Within r2SCAN meta-GGA, Si substituting for Bi in In3AlAs3Bi (space group Amm2) (1 in 4) is found to have a ΔE_sub of 0.21 eV.
Within rev-vdW-DF2, a neutral vacancy on the Mo sublattice in WMoSe2Te2 (space group P-6m2, #187) (under -0.75% of biaxial strain in the (0001) plane (on the ordered crystal's own axes), 24-atom cell) (remark: doubtful) is found to have a net magnetic moment of the simulation cell (spin only) of 0.124 μ_B and a largest atomic spin magnetic moment of 0.010 μ_B.
boron nitride (BN) (space group Fmm2, #42) was studied in PET-MAD-S 1.6 (machine-learned potential) (remark: doubtful: it includes the strain energy of another functional's geometry), where its formation energy equals -1.41 eV/atom. Experiment gives BN (hexagonal, P63/mmc) a formation enthalpy of -59.97 kcal/mol (298 K, fluorine combustion calorimetry).
The (100) facet of LiSc2Ga2 (space group P4/mbm, #127) (13.7 Å film) was studied in rev-vdW-DF2, where its vacuum work function equals 3.64 eV.
The (100) facet of ScAlPAs (space group Pmn2_1, #31) (6.1 Å film) was studied in HSEsol, where its E_vac − E_CBM equals 3.64 eV.
Within DFT-LDA, the (010) facet of CoNiGe2 (space group Pmc2_1, #26) (5.9 Å film) (remark: doubtful: it includes the strain energy of another functional's geometry) is found to have a surface energy γ of 2.27 J m⁻².
Within GGA-PBEsol, the (001) facet of Ru2GaBi (space group P2_1, #4) (15.2 Å film) is found to have a calculated VBM–CBM gap of 0.00 eV.
Within RPBE, Ag2AlF5 (space group P4/mmm) (remark: doubtful: the cell is unstable against strain in DFT) is found to have an arithmetic mean of the Voigt and Reuss shear moduli of 7.84 GPa, an E_VRH of 21.95 GPa, an elastic stiffness coefficient c11 of 61.26 GPa, an elastic stiffness coefficient c12 of 8.72 GPa, an elastic stiffness coefficient c13 of 24.59 GPa and an elastic stiffness coefficient c33 of 119.5 GPa.